Calculated properties

substitutional Al on an Zr site near the amorphous ZrO2/amorphous Al2O3 interface, 0.7 Å into the amorphous ZrO2 from interface 1, at a site bonded to 7 O
functional: r2SCAN
remark: one site in one model; one charge is only metastable; includes a wider rearrangement of the stack; not converged with the cell's size; the same calculation in HSE06 missed its lab check
transition level above valence band of amorphous ZrO2 (0/-1): -0.01 eV

oxygen-vacancy–nitrogen complex near the interface of an amorphous ZrO2 film on amorphous SiO2, 1.2 Å into the amorphous ZrO2 from interface 1
functional: HSE06
remark: one site in one model; a metastable level; this method missed its lab check
transition level above valence band of amorphous ZrO2 (0/-1): 1.89 eV